Computed values

The 24 In atoms in amorphous In-Zn mixed oxide with a molar In-to-Zn ratio of 1:2 (defect-free, melt-quenched sample 5) was studied in r2SCAN (remark: not checked against measurements; a learned potential made the glass), where its SD over atoms of the In 1s chemical shift (initial state) equals 0.32 eV, its most negative In 1s core-level binding-energy shift from the average (initial-state approximation) equals -0.69 eV and its highest initial-state In 1s binding energy minus the mean for the same atoms equals 0.79 eV.